Within r2SCAN, initial state alone, IrSr$_2$O$_4$ (I4/mmm) (element: Ir) is found to have an average Ir 4f7/2 binding energy in the initial-state approximation of 61.53 eV and a site-to-site spread (max − min) of Ir 4f7/2 binding energies in the initial-state approximation of 0.00 eV.